[DFT (r2SCAN)] SrIrPdAl₅ (Imm2, No. 44): bare Drude plasma energy = 4.77 eV, minimum Drude plasma frequency over polarization directions = 3.83 eV, lowest plasmon excitation energy = 14.91 eV, negative of the ratio of the real to the imaginary part of the permittivity at 633 nm = 0.69, solar absorptance of an opaque sample = 37 %, daylight transmittance of a 10 nm film = 35 %
[DFT (r2SCAN)] La₄CoBi (C2/m, No. 12): absorption cross section per unit volume of a small sphere in water from 400 to 700 nm = 16 μm²/μm³, absorption cross section per unit volume of a small sphere in water from 700 to 1350 nm = 5.5 μm²/μm³
[DFT (r2SCAN)] Sc₃Co₃Ga₈ (Immm, No. 71): total magnetic moment per atom = 0.00 μB per atom
[hybrid DFT (HSE06)] CaAlSiO4F (C2/c): calculated direct band gap = 7.27 eV, calculated band gap with SOC = 7.27 eV
[DFT (r2SCAN)] Y₂TiPd₉ (P4/mmm, No. 123): N_4d(EF) of Y in states/(eV·Y atom) = 0.34, N_3d(EF) of Ti in states/(eV·Ti atom) = 0.82, N_4d(EF) of Pd in states/(eV·Pd atom) = 0.11
[DFT (r2SCAN)] Nb4Zn2C (Fd-3m): density of electronic states at εF = 0.55 per eV per atom
[DFT (r2SCAN)] ZrSiSb₂ (Pm, No. 6): Sb 5p PDOS per atom integrated over occupied states = 3.4, band center ε_5p − EF of occupied Sb states = -3.37 eV
[r²SCAN+U] Fe2CrTi3(PO4)6 (P1): zz component of the Cr electric-field-gradient tensor in its principal axis system = 0.94 ×10²¹ V/m², electric field gradient asymmetry η at the chromium nucleus = 0.40, Cr NQCC (absolute value) = 3.40 MHz, position of the highest-frequency peak in the chromium NQR spectrum = 1.74 MHz